At the mTASK level, GaIn4N4Sb in R3m, #160 (remark: doubtful) shows a density of states within about 0.2 eV of the Fermi level of 0.084 states/eV per atom.
According to vdW-DF2, TiMoSi2C4 in P3m1 (at 8 GPa) has a density of states within about 0.2 eV of the Fermi level of 0.247 states/eV per atom.
According to r2SCAN meta-GGA, SnPdCa in P4/nmm, #129 has a density of states within about 0.2 eV of the Fermi level of 0.597 states/eV per atom.
According to BLYP, ZnAu2Sc2Al3 in P-4m2, #115 has a density of states within about 0.2 eV of the Fermi level of 0.392 states/eV per atom.
At the PBEsol+D3(BJ) level, TlGaPBi in Cc, #9 shows a density of states within about 0.2 eV of the Fermi level of 0.054 states/eV per atom.
At the HISS level, TaRh2Ga in P4/mmm (on the lattice of VRh2Ga) shows a density of states within about 0.2 eV of the Fermi level of 0.317 states/eV per atom and a mean Fermi velocity of 8.636 10⁵ m/s.
According to WC, PbCuSc in F-43m, #216 has a density of states within about 0.2 eV of the Fermi level of 0.176 states/eV per atom and a mean Fermi velocity of 3.998 10⁵ m/s.
At the LDA (VWN) level, PdV3 in Cmmm, #65 shows a density of states within about 0.2 eV of the Fermi level of 1.107 states/eV per atom and a mean Fermi velocity of 2.943 10⁵ m/s.